[r2SCAN] Ga2MgSiO6 in P21/c: E_form = -2.56 eV per atom
[r2SCAN] fluorite-type CoSi2(110), no spin: surface energy γ = 1.96 J m⁻²
[r2SCAN+U+rVV10] SnFeLaO5 in P21/c: net magnetic moment μ = 0.00 μ_B/atom
[evGW0 from r2SCAN] Hf2ON2 in R-3m: minimum direct band gap (evGW0) = 3.85 eV
[r2SCAN+U] VZn3O5 in I41/a: calculated direct gap E_g^dir = 1.40 eV
[r2SCAN] CaLa3Mg5 in P4/nmm (remark: the magnetic order is undecided): net magnetic moment μ = 0.01 μ_B/atom
[r2SCANh] 2H-NbLiS2: calculated band-gap energy = 1.23 eV
[r2SCAN+U] PdCoSr2O4 in Pm: crystal density = 5.63 g/cm³, formation energy with respect to competing phases = 93 meV atom⁻¹